Calculations on hexagonal tantalum ditelluride (P6<sub>3</sub>/mmc) with rev-vdW-DF2 yield an electronic density of states near the Fermi level (within about 0.2 eV) of 0.954 states/eV per atom. With r2SCAN, we obtain for tetragonal TiTaNbC<sub>3</sub> (I4mm) (+0.5% uniaxial strain along [110]) an electronic density of states near the Fermi level (within about 0.2 eV) of 0.316 states/eV per atom, an E<sub>strained</sub> − E<sub>unstrained</sub> of 0.491 meV atom⁻¹ and a uniaxial stress (tension positive) of 3.117 GPa. Calculations on SiGe (P3m1) (on the lattice of SiSn) with PBE (remark: doubtful) yield an electronic density of states near the Fermi level (within about 0.2 eV) of 0.049 states/eV per atom. Calculations on Li2Ag4PtNi (R-3m) with PBE yield an electronic density of states near the Fermi level (within about 0.2 eV) of 0.362 states/eV per atom. Calculations on rhombohedral CaLa<sub>2</sub>HfZn<sub>4</sub> (R-3m) (-1% uniaxial strain along [0001]) with PBEsol yield an electronic density of states near the Fermi level (within about 0.2 eV) of 0.950 states/eV per atom, an E<sub>strained</sub> − E<sub>unstrained</sub> of 0.589 meV atom⁻¹ and a uniaxial stress (tension positive) of -0.885 GPa. Calculations on Au2AgSn (C2/m) (at 0.5 GPa) with PBE yield an electronic density of states near the Fermi level (within about 0.2 eV) of 0.274 states/eV per atom and a Fermi velocity averaged over the Fermi surface of 10.36 10⁵ m/s. Calculations on orthorhombic ordered TiNb<sub>0.5</sub>Ta<sub>0.5</sub>Si<sub>2</sub> (Pmmm) with PBEsol yield an electronic density of states near the Fermi level (within about 0.2 eV) of 0.538 states/eV per atom. Calculations on tetragonal PtRhAl<sub>4</sub> (P4/mmm) (+1.5% uniaxial strain along [100]) with PBEsol yield an electronic density of states near the Fermi level (within about 0.2 eV) of 0.417 states/eV per atom, an E<sub>strained</sub> − E<sub>unstrained</sub> of 2.792 meV atom⁻¹ and a uniaxial stress (tension positive) of 3.417 GPa. Calculations on orthorhombic RuCo<sub>5</sub> (Amm2) (+3% biaxial strain in the (100) plane) with PBE yield an electronic density of states near the Fermi level (within about 0.2 eV) of 1.104 states/eV per atom, a spin polarization P close to the Fermi level of -16.67 % and a largest local magnetic moment (spin contribution) of 1.698 Bohr magnetons. With PBEsol, we obtain for cubic Na<sub>2</sub>CdGe (F-43m) (on the lattice of Na2CdPb) an electronic density of states near the Fermi level (within about 0.2 eV) of 0.212 states/eV per atom and a Fermi velocity averaged over the Fermi surface of 5.812 10⁵ m/s. Calculations on MoSiC2 (P3m1) with PBE (remark: doubtful) yield an electronic density of states near the Fermi level (within about 0.2 eV) of 0.280 states/eV per atom. With PBEsol, we obtain for LiMgAuSn (F-43m) an electronic density of states near the Fermi level (within about 0.2 eV) of 0.172 states/eV per atom, a Fermi velocity averaged over the Fermi surface of 8.101 10⁵ m/s, a Hill-averaged shear modulus G<sub>H</sub> of 19.52 GPa, an E<sub>Hill</sub> of 53.60 GPa, an elastic constant C<sub>11</sub> of 76.90 GPa and an elastic constant C<sub>12</sub> of 66.85 GPa. With PBE, we obtain for tetragonal TaRu (+3.6% uniaxial strain along [100], other dimensions held) an electronic density of states near the Fermi level (within about 0.2 eV) of 1.073 states/eV per atom, a Fermi velocity averaged over the Fermi surface of 4.395 10⁵ m/s, an E<sub>strained</sub> − E<sub>unstrained</sub> of 21.47 meV atom⁻¹ and a uniaxial stress (tension positive) of 11.72 GPa. With PBEsol, we obtain for CuAl2-type AgIn<sub>2</sub> (+1.6% biaxial strain in the (001) plane, other dimensions held) (remark: doubtful: the k-mesh, or the interpolation on it, may be too coarse) an electronic density of states near the Fermi level (within about 0.2 eV) of 0.421 states/eV per atom. With rSCAN, we obtain for tetragonal Hf<sub>2</sub>ZrCr<sub>2</sub>N<sub>5</sub> (I4/mmm) an electronic density of states near the Fermi level (within about 0.2 eV) of 0.293 states/eV per atom, a spin polarization P close to the Fermi level of 23.02 % and a largest local magnetic moment (spin contribution) of 2.977 Bohr magnetons. With r²SCAN+D3(BJ), we obtain for tetragonal Li<sub>2</sub>Be<sub>2</sub>CTe (P4mm) (at 10 GPa) an electronic density of states near the Fermi level (within about 0.2 eV) of 0.147 states/eV per atom. Calculations on tetragonal ScTaPd<sub>6</sub> (P4/mmm) (+1.5% uniaxial strain along [001]) with PW91 (remark: doubtful) yield an electronic density of states near the Fermi level (within about 0.2 eV) of 0.238 states/eV per atom. With r2SCAN, we obtain for SbTaP2I2 (No. 187) (at 2 GPa) an electronic density of states near the Fermi level (within about 0.2 eV) of 0.387 states/eV per atom. With PBEsol, we obtain for orthorhombic Fe<sub>2</sub>CoPdNi<sub>4</sub> (Pmmm) (-2.25% uniaxial strain along [010]) an electronic density of states near the Fermi level (within about 0.2 eV) of 0.710 states/eV per atom, a spin polarization P close to the Fermi level of -58.66 %, a largest local magnetic moment (spin contribution) of 2.834 Bohr magnetons, an E<sub>strained</sub> − E<sub>unstrained</sub> of 3.712 meV atom⁻¹ and a uniaxial stress (tension positive) of -4.591 GPa. With PBE, we obtain for tetragonal ordered CdS<sub>0.5</sub>Te<sub>0.5</sub> (P4/mmm) an electronic density of states near the Fermi level (within about 0.2 eV) of 0.222 states/eV per atom and a Fermi velocity averaged over the Fermi surface of 4.951 10⁵ m/s. Calculations on orthorhombic Ag<sub>6</sub>AlSb (Pmm2) (+1% uniaxial strain along [010]) with PBE yield an electronic density of states near the Fermi level (within about 0.2 eV) of 0.281 states/eV per atom, an E<sub>strained</sub> − E<sub>unstrained</sub> of 0.169 meV atom⁻¹ and a uniaxial stress (tension positive) of 0.259 GPa. With LDA, we obtain for orthorhombic HfCoPtSi<sub>2</sub> (Cmme) (on the lattice of HfCoNiSi2) an electronic density of states near the Fermi level (within about 0.2 eV) of 0.454 states/eV per atom. With revTPSS, we obtain for orthorhombic TaTi<sub>2</sub>Co<sub>6</sub> (C222) an electronic density of states near the Fermi level (within about 0.2 eV) of 1.151 states/eV per atom, a spin polarization P close to the Fermi level of -60.01 % and a largest local magnetic moment (spin contribution) of 0.915 Bohr magnetons. Calculations on monoclinic PbHfH<sub>6</sub> (C2/m) with RPBE yield an electronic density of states near the Fermi level (within about 0.2 eV) of 0.102 states/eV per atom.